Calculated properties

Y2Au2Te (Amm2) by r2SCAN => DOS near E_F (about ±0.4 eV) 0.753 states/eV per atom, largest normal-mode wavenumber at the simulation cell's Brillouin-zone center 182.3 cm^-1
PdRh2Al3 (P-3m1) by TM => DOS near E_F (about ±0.4 eV) 0.494 states/eV per atom
TaSiTe (P4/nmm) by rVV10 => DOS near E_F (about ±0.4 eV) 0.454 states/eV per atom
WMo2O8 (P-3m1) by r2SCAN => DOS near E_F (about ±0.4 eV) 0.270 states/eV per atom
MoAlSb (I4mm) by r2SCAN => DOS near E_F (about ±0.4 eV) 0.130 states/eV per atom
ordered Sc2Hf0.5Zr0.5In (I4/mmm) by MS-B86bl => DOS near E_F (about ±0.4 eV) 0.935 states/eV per atom
Fe5MoGe2 (P-4m2) by HSE06 => DOS near E_F (about ±0.4 eV) 0.350 states/eV per atom, near-E_F spin polarization 6.84 %, maximum local spin moment 3.183 μ_B
MoNi2Si3 (R3m) by MS-B86bl => DOS near E_F (about ±0.4 eV) 0.455 states/eV per atom
Y4Ti4Ga3Ge (I4mm) by LDA => DOS near E_F (about ±0.4 eV) 1.288 states/eV per atom, maximum local spin moment 0.000 μ_B
ScTiFe4 (F-43m) by r2SCAN+rVV10 (remark: doubtful) => DOS near E_F (about ±0.4 eV) 0.424 states/eV per atom, near-E_F spin polarization -5.48 %, maximum local spin moment 2.518 μ_B
Zr3NbPd4Ga4 (Cm) by SG4 => DOS near E_F (about ±0.4 eV) 0.691 states/eV per atom
La5Si2O12 (C2/m) by BEEF-vdW => DOS near E_F (about ±0.4 eV) 0.577 states/eV per atom
Sc4Cu3Ag (Im-3m) by r2SCAN => DOS near E_F (about ±0.4 eV) 0.723 states/eV per atom
ordered Sc3Al0.5Ga0.5Si2 (C2/m), +1.6% biaxial strain parallel to (001) by HSE06 => DOS near E_F (about ±0.4 eV) 0.414 states/eV per atom, energy relative to the unstrained structure 7.350 meV/atom, average in-plane stress (σ_xx + σ_yy)/2 (tensile > 0) 3.795 GPa
ordered Ta0.5Nb0.5Mo5 (C2/m) by HSE12s => DOS near E_F (about ±0.4 eV) 0.415 states/eV per atom, mixing energy relative to NbMo5 and TaMo5 in the Cmmm structure -0.141 meV/atom
Ge4Si3C (Pm) by r2SCAN => DOS near E_F (about ±0.4 eV) 0.112 states/eV per atom
LaSc5N6 (P-3m1) by WC => DOS near E_F (about ±0.4 eV) 0.081 states/eV per atom
NiPtSb2 (P-3m1) by PBEsol => DOS near E_F (about ±0.4 eV) 0.527 states/eV per atom
CrRh2Sn (I4/mmm), +1% uniaxial strain along [110] by PBEsol => DOS near E_F (about ±0.4 eV) 0.579 states/eV per atom, largest normal-mode wavenumber at the simulation cell's Brillouin-zone center 249.6 cm^-1, maximum local spin moment 2.733 μ_B, energy relative to the unstrained structure 1.222 meV/atom, σ_uniaxial (tensile > 0) 2.385 GPa
SrMoO3 (C2/m) by LDA+U => DOS near E_F (about ±0.4 eV) 0.378 states/eV per atom
CaPdBr5 (C2/c) by HSE06 => DOS near E_F (about ±0.4 eV) 0.096 states/eV per atom
Zr3PdAu5Al3 (Imm2) by r2SCAN+SOC => DOS near E_F (about ±0.4 eV) 0.294 states/eV per atom
CdSn2Te2Se (C2) by vdW-DF3-opt2 => DOS near E_F (about ±0.4 eV) 0.204 states/eV per atom
Rh5Co (P4/mmm), at 1.5 gigapascals by r2SCAN (remark: doubtful) => DOS near E_F (about ±0.4 eV) 1.248 states/eV per atom, largest normal-mode wavenumber at the simulation cell's Brillouin-zone center 246.1 cm^-1
Ba3Sc2ZrS9 (P-3m1) by HSE06 => DOS near E_F (about ±0.4 eV) 0.448 states/eV per atom
ZrCu4Ga (F-43m) by WC => DOS near E_F (about ±0.4 eV) 0.593 states/eV per atom
Ga4Al2BSb7 (R3m) by LDA => DOS near E_F (about ±0.4 eV) 0.060 states/eV per atom
LaSi2 (P6/mmm) by r2SCAN-L => DOS near E_F (about ±0.4 eV) 0.620 states/eV per atom
Hf2TaV3C4 (C2) by MS-B86bl => DOS near E_F (about ±0.4 eV) 0.360 states/eV per atom, mixing energy relative to HfV2C2 and HfTa2C2 in the Immm structure 19.43 meV/atom
ordered Cd0.75Hg0.25SbAs0.75P0.25 (R3m) by r2SCAN => DOS near E_F (about ±0.4 eV) 0.372 states/eV per atom, largest normal-mode wavenumber at the simulation cell's Brillouin-zone center 210.4 cm^-1, mixing energy relative to Cd3HgSb4As4 and Cd3HgSb4P4 in the R3m structure 3.737 meV/atom
W3Zn2CdGe6 (Fmmm) by HSE06 => DOS near E_F (about ±0.4 eV) 0.482 states/eV per atom
Mo2Ru2CoIrSi6 (Fmm2), strained +1.2% in shear between [010] and [001] by optB86b-vdW => DOS near E_F (about ±0.4 eV) 0.450 states/eV per atom